When hexagonal LiTiB4 [P6/mmm] is calculated with r2SCAN, the volume is 8.9 Å³/atom.

We ran r2SCAN on cubic disodium peroxide [Pa-3] and found that its electronic dielectric constant is 2.28.